formula, symmetry, method, V/N [Å³ per atom]
In2AsSb, P3m1, DFT-PBEsol, 31